| formula | space group | system | functional | formation energy [eV/atom] |
|---|---|---|---|---|
| Li6PbSi | P4/mmm, No. 123 | - | r2SCAN | -0.30 |
| MoMnPt2 | P4/mmm | - | r2SCAN | -0.51 |
| BaGe(BO3)2 | R-3 | - | r2SCAN | -2.57 |
| SbC2H2I3 | R-3m | - | r2SCAN+D4 | 0.21 |
| AlCaGe | P6_3mc, No. 186 | - | PBEsol | -0.45 |
| La2Hg6Cd8Zn3 | R-3m | no spin | r2SCAN | -0.21 |
| elpasolite F6NaRb2Y | Fm-3m, No. 225 | - | HSE06 | -3.45 |
| OSc2Se6Zr2 | P-1, No. 2 | - | r2SCAN+rVV10 | -1.97 |
| (S2Cl2)(I2) | C2/c | - | rev-vdW-DF2 | -0.14 |
| S2TaTl | P-6m2, No. 187 | - | vdW-DF-cx | -0.93 |
| SrCaRhH6 | F-43m | - | PBEsol | -0.62 |
| F5HfNa | R-3, No. 148 | - | r2SCAN | -3.82 |
| AuLaO3 | Pnma, No. 62 | - | r2SCAN | -1.99 |
| Ca2Cu2Ga | Immm, No. 71 | - | r2SCAN | -0.30 |
| KF3 | I4/mcm | - | r2SCAN+rVV10 | -1.59 |
| Br3InLi2 | Cmcm, No. 63 | - | r2SCAN+rVV10 | -1.36 |
| Cu2MgS2 | P-3m1, No. 164 | - | r2SCAN | -0.75 |
| AgPbMgF5 | P21/c | - | r2SCAN | -2.69 |
| Pt3Si2Sr | P6/mmm, No. 191 | - | r2SCAN | -0.89 |
| CGeRe2Y | Cmcm, No. 63 | - | r2SCAN | -0.36 |
| InLi2Sc | Fm-3m, No. 225 | - | PBE | -0.27 |
| LiMgIrAl | R-3m | - | r2SCAN | -0.60 |
| LuScS2 | I41/amd | - | r2SCAN | -2.09 |
| CuSb2 | Pa-3, No. 205 | - | r2SCAN | 0.10 |